| formula | system | theory | remark | result |
|---|---|---|---|---|
| Ge (Fd-3m) doped with 1.85 at.% substitutional N (8.1×10²⁰ cm⁻³) | neutral dopants on a regular lattice, r2SCAN cell of the dopant-free crystal, SOC off, L valley used for the CBM | r²SCAN | not checked against measurements; its carriers are neither clearly free nor bound | host-core-aligned shift of the valence band maximum (VBM) with doping -0.069 eV; unfolded spectral weight of the valence band maximum 92 %; fraction of the valence band edge state on nitrogen 1.8 % |
| gas-phase dissociative electron attachment e⁻ + AlH2(OiPr) → AlH(OiPr)⁻ + H | - | CCSD(T)//ωB97X-D3(BJ) | not checked against measurements | E<sub>th</sub> (thermochemical, 0 K) 2.37 eV |
| cluster of 6 Cu atoms on the bare monoclinic ZrO<sub>2</sub>(-111) surface | most stable structure that is 3D or stands on the surface | r2SCAN+rVV10 | - | shortest Cu-Cu bond length in the cluster 2.33 Å; minimum distance to surface O atoms 1.94 Å; Bader charge transfer from the cluster to the support (positive when the cluster loses electrons) 0.30 e; net Hirshfeld spin moment of the cluster 0.0 μB; E<sub>adh</sub> (vs. isolated cluster at its as-adsorbed geometry, positive if bound) 5.08 eV |
| reaction FeH<sub>2</sub>(CO)<sub>2</sub>(g) + e⁻ → FeH<sub>2</sub>(CO)⁺(g, rearranged) + CO(g) + 2e⁻ | - | B2GP-PLYP-D3(BJ)//ωB97X-D3(BJ) | not checked against measurements | E<sub>th</sub> (thermochemical, 0 K) 7.78 eV |
| Ru(0001) + 1.3 O/nm² (adsorbed on the bare surface) | lateral cell area of 0.76 nm² | r2SCAN+rVV10 | this method missed its lab check on level shifts | E<sub>vac</sub> − E<sub>F</sub> 5.16 eV; shift in work function (ΔΦ) caused by the surface modification 0.08 eV |
| Ge-doped rutile TiO<sub>2</sub> (1 Ge replacing Ti in 8 formula units) | (110) epilayer with 0% strain along both in-plane directions, space group C2/m, axes as in undistorted rutile, ordered a ≤ b | r2SCAN+rVV10 | this method missed its lab check; for one orientation of the dopants; r2SCAN+rVV10 missed a lab check of how strain shifts anatase's soft mode; undoped rutile TiO2 comes out much too soft | soft-mode wavenumber along a 81 cm⁻¹; soft-mode frequency along the b axis 81 cm⁻¹; soft TO mode frequency for E ∥ c 109 cm⁻¹; relative weight of the soft mode in the phonon part of the permittivity (E ∥ a) 0.23; proportion of the ionic dielectric response along b arising from the soft phonon 0.23; soft-mode share of the c-axis lattice permittivity 0.45 |
| N-site-doped GaN (P63mc, [Se]/([Se]+[N]) = 2.78%, N_Se = 1.2×10²¹ cm⁻³) | periodic dopants in charge state q = 0, undoped lattice parameters from r2SCAN, w/o SOC | LAK on r2SCAN geometries | not checked against measurements | host-core-aligned shift of the valence band maximum (VBM) with doping -0.010 eV; unfolded spectral weight of the valence band maximum 97 %; fraction of the valence band edge state on selenium 3.6 %; CBM energy of the doped crystal relative to the pristine CBM, after alignment at the host cores -0.030 eV; spectral weight retained by the conduction band edge 96 %; selenium character of the conduction band edge 0.7 % |
| dissociation of SiIOC(CH<sub>3</sub>)(CHC(CH<sub>3</sub>)(O))* into acac* and SiI* on Si-terminated RhSi(011) (MnP structure, b < a < c setting) | acac: acetylacetonate | harmonic transition-state theory on optB88-vdW//rev-vdW-DF2 | the same calculation in rev-vdW-DF2 missed its lab check on barriers | 200 °C forward rate constant, log10(k/s⁻¹) 0.1; 300 °C forward rate constant, log10(k/s⁻¹) 2.7; 400 °C forward rate constant, log10(k/s⁻¹) 4.4; log10 of the reverse rate coefficient in s⁻¹ per surface site at 300 °C, for unit coverages of the reacting species 12.0 |
| gas-phase dissociative electron attachment e⁻ + MePO3H2 → CH3PO2OH + H⁻ | parent molecule: methylphosphonic acid | ωB97M-V//ωB97X-D3(BJ) | not checked against measurements | E<sub>th</sub> (thermochemical, 0 K) 4.09 eV |
| cubic diamond (C) | complex formed by a substitutional As impurity and an interstitial H atom (As<sub>C</sub>–H<sub>i</sub>), charge state 0 | r²SCAN | such values missed their lab check | initial-state E<sub>B</sub>(defective) − E<sub>B</sub>(pristine) for C 1s, averaged over 3 atoms 3.4 Å from the defect center -0.28 eV |
| amorphous indium-gallium oxide (1:2 In:Ga) | O atom (bonded to 2 In and 1 Ga; 2.34 Å from the defect) at interstitial H (charge -1; as a hydroxyl; nearest metals In at 2.4 Å, In at 2.7 Å, In at 2.7 Å, In at 2.8 Å and In at 3.0 Å) | r²SCAN | such values missed their lab check; a learned potential made the glass; it may ionize in a larger cell; metals trap two of the electrons, and in HSE06 such forms are almost never as stable as charge +1; includes a lasting rearrangement of the glass | ¹⁷O C_Q 6.30 MHz; electric field gradient asymmetry parameter 0.12 |
| gas-phase ion-pair formation e⁻ + TaCl(NMe2) → TaCl⁺ + NMe2⁻ + e⁻ | - | r2SCAN-D4//ωB97X-D3(BJ) | not checked against measurements; a ground state's spin is unsure | E<sub>th</sub> (thermochemical, 0 K) 11.21 eV |
| the gas-phase protolysis NbF5 + HI → NbF4I + HF | - | ωB97M-V//ωB97X-D3(BJ) | this method missed its lab check on transition metals' reaction enthalpies | Δ<sub>r</sub>H(298 K) 49.9 kJ/mol; Gibbs free energy of reaction at 100 °C and 1 bar 47.8 kJ/mol; Gibbs free energy of reaction at 200 °C and 1 bar 47.5 kJ/mol; Gibbs free energy of reaction at 300 °C and 1 bar 47.1 kJ/mol; Gibbs free energy of reaction at 400 °C and 1 bar 46.7 kJ/mol |
| the gas-phase dissociation Rh(Me-amd)(C2H4)2 → Rh(C2H4)2 + Me-amd | Me-amd: N,N'-dimethylacetamidinato | PBE0-D3(BJ)//ωB97X-D3(BJ) | not checked against measurements | bond dissociation energy D_0 3.13 eV |
| interstitial H atom in the vicinity of the a-Al<sub>2</sub>O<sub>3</sub>/a-In<sub>3</sub>GaZn<sub>2</sub>O<sub>8</sub> interface | amorphous In<sub>3</sub>GaZn<sub>2</sub>O<sub>8</sub> layer, 5.3 Å away from interface 1, bonded to 1 oxygen when the charge is +1, and to 1 indium and 1 zinc when it is -1, Fermi level at the top of the valence band of amorphous In<sub>3</sub>GaZn<sub>2</sub>O<sub>8</sub>, with respect to H<sub>2</sub> molecules | r²SCAN | one site in one model; not checked against measurements | defect formation energy in charge state +1 -2.62 eV; defect formation energy in charge state -1 2.45 eV |
| an O vacancy in a stack of amorphous Al2O3 between W(110) electrodes with 6.2 more O per nm² | 1.4 Å from the electrode's outer plane at interface 2, at a site bonded to 1 Al + 3 W, 8.8×10¹³ per cm² | r²SCAN | one site in one model | defect-induced gain in Bader electrons of the electrode 1.12; nearest W-W distance spanning the vacancy 2.58 Å |
| WF<sub>6</sub> on amorphous HfO<sub>2</sub> (6.7 F per nm²) | intact molecule, surface coverage 0.84 nm^-2 | r2SCAN+rVV10 | one small patch, and a learned potential made the glass; the surface is metastable, as it has a lower form; a bond of the surface opens | deformation energy of the substrate 4.56 eV; E<sub>def</sub>(adsorbate) 4.26 eV; adsorbate-surface interaction energy E<sub>int</sub> at the adsorbed geometry -10.53 eV; nonlocal correlation contribution to the adsorption energy (dispersion) -0.51 eV |
| gas-phase oxidative addition Ru(C2H5)Cp(CO) + H2 → RuH2(C2H5)Cp(CO) | - | ωB97M-V on a saddle from the learned potential OrbMol-v2 | not checked against measurements; DFT didn't confirm this saddle | E<sub>el</sub>(TS) − E<sub>el</sub>(separated reactants) for singlet step 2 of 2 -52.4 kJ/mol |
| bare Cu(111) slab | inhibitor layer of trimethoxy(phenyl)silane (bound by SiPh(OMe)3 → SiC9H13O3* + ½ H2), lateral cell area: 1.48 nm² | RPBE//r2SCAN+rVV10 | r2SCAN+rVV10 missed its lab check on layers' densities and losses; the full layer is unfavourable at 200 °C and 100 Pa; this layer may not form | saturation density of molecules, until sites are exhausted or further molecules bind over 0.5 eV more weakly than the first 2.7 molecules per nm² |
| product complex for the gas-phase ligand-exchange reaction SnCl<sub>4</sub> + AlH<sub>3</sub> → SnHCl<sub>3</sub> + AlH<sub>2</sub>Cl | S = 0 | ωB97X-D3(BJ) | - | Al–Cl distance (bond formed in the reaction) 2.18 Å; Al-Cl Mayer bond order (bond formed by the reaction) 0.87 |
| NH3 adsorbed on Si-terminated IrSi(011) (axes b < a < c) | - | rev-vdW-DF2 | this method missed its lab check on binding energies | Gibbs free energy change on adsorption (harmonic) at 200 °C and 10 Pa -0.11 eV; Gibbs free energy change on adsorption (harmonic) at 300 °C and 10 Pa 0.11 eV; Gibbs free energy change on adsorption (harmonic) at 400 °C and 10 Pa 0.33 eV |
| a single Ru adatom on Mo(110) with Zn in a quarter of its top layer | - | RPBE | the same calculation in r2SCAN+rVV10 missed its lab check on metal adatoms; the added element's arrangement is assumed | adatom adsorption energy, E<sub>ads</sub> = E(slab+atom) − E(slab) − E(atom) -5.553 eV |
| gas-phase dissociative ionization e⁻ + WF6(NMe3) → WF5(NMe3) + F⁺ + 2 e⁻ | - | B2GP-PLYP-D3(BJ)//ωB97X-D3(BJ) | not checked against measurements | E<sub>th</sub> (thermochemical, 0 K) 21.11 eV |
| reaction cyclo[C(CH2CH3)(Si)CHCHCHCH]* → (EtCp)* + Si* on Si-terminated NiSi2(111) | - | harmonic transition-state theory on RPBE//rev-vdW-DF2 | - | 200 °C forward rate constant, log10(k/s⁻¹) 6.5; 300 °C forward rate constant, log10(k/s⁻¹) 7.8; 400 °C forward rate constant, log10(k/s⁻¹) 8.7; log10 of the reverse rate coefficient in s⁻¹ per surface site at 300 °C, for unit coverages of the reacting species 1.4 |
| bare NiAl (110) substrate | surface Ni atom (bonded to H, 6 Al and 4 Ni, and to Si of the adsorbate; level with the adsorbate-free surface's top heavy atom; one of 2 alike) beside intact adsorbed SiH3(NEt2), adsorbate coverage of 1.08 per nm² | r2SCAN on r2SCAN+rVV10 geometries | - | ground-state q<sub>Bader</sub>(Ni) -1.36 e; Ni Bader charge (core-hole state, incl. hole charge) -0.59 e |
| AlN | Ti substitutional on Al (Ti<sub>Al</sub>) | DD-RSH-CAM | this method missed its lab check on levels | emission linewidth at room temperature for hole capture by the 0 charge state 0.68 eV |
| oxidation of the Si–Si bond in the silicon cluster model Si(OH)<sub>3</sub>-SiH<sub>3</sub> by ClO⁻ in aqueous solution | etchant conc. 1 M, single-step oxidation, 3 added explicit H₂O | PBE0-D3(BJ)/SMD//B3LYP-D4 | this method missed its lab check | relative Gibbs energy of the pre-reactive complex (25 °C, separated reactants as zero) 4.9 kJ/mol; Gibbs energy of the transition state relative to the separated reactants (2 Si-O bonds form, Si-Si breaks and O-Cl breaks, 25 °C) 40.5 kJ/mol; ΔG(separated reactants → product complex) at 25 °C -501.2 kJ/mol |
| gas-phase dissociation ScCl3(NHMe2) → ScCl3 + HNMe2 | - | B2GP-PLYP-D3(BJ)//ωB97X-D3(BJ) | not checked against measurements | bond dissociation energy D_0 1.91 eV |
| dipolar dissociation (DD) channel e⁻ + HNiPr<sub>2</sub> → [CH<sub>3</sub>]⁻ + [CH<sub>3</sub>CHNHCH(CH<sub>3</sub>)<sub>2</sub>]⁺ + e⁻ (gas phase) | parent molecule: diisopropylamine | B2GP-PLYP-D3(BJ)//ωB97X-D3(BJ) | not checked against measurements | E<sub>th</sub> (thermochemical, 0 K) 8.42 eV |
| oxygen vacancy near the a-HfO<sub>2</sub>/a-InGaZn<sub>4</sub>O<sub>7</sub> interface | layer: amorphous InGaZn<sub>4</sub>O<sub>7</sub>, distance from interface 1: 5.5 Å, bonded atoms: 1 In + 3 Zn | HSE | one site in one model; a metastable level; the glass itself may hold the carrier; not converged with the cell's size; this method missed its lab check | Fermi level above the amorphous InGaZn<sub>4</sub>O<sub>7</sub> VBM at which charge states +1 and 0 have equal formation energy 2.14 eV; (+1/0) charge transition level below the CBM of amorphous InGaZn<sub>4</sub>O<sub>7</sub> 0.33 eV; Fermi level above the amorphous HfO<sub>2</sub> VBM at which charge states +1 and 0 have equal formation energy 1.83 eV; (+1/0) charge transition level below the CBM of amorphous HfO<sub>2</sub> 3.72 eV |
| amorphous In-Ga-Zn oxide (In:Ga:Zn = 1:3:2) | Ga atom (bonded to 4 O; 3.70 Å from the defect) at an O vacancy holding one H (charge +1; as H on metal; the missing O was bonded to 2 In, 1 Ga and 1 Zn; nearest metals Ga at 1.7 Å, In at 2.1 Å, In at 2.6 Å, Zn at 2.6 Å and Ga at 3.7 Å) | LAK on r2SCAN geometries | such values missed their lab check; a learned potential made the glass | nuclear quadrupole coupling constant C_Q of ⁷¹Ga -18.9 MHz |
| *C<sub>2</sub>H<sub>2</sub> → *CHC + *H over Co(0001) | - | optB88-vdW//rev-vdW-DF2 | not checked against measurements | surface reaction energy ΔE, each adsorbate in its own cell 0.28 eV |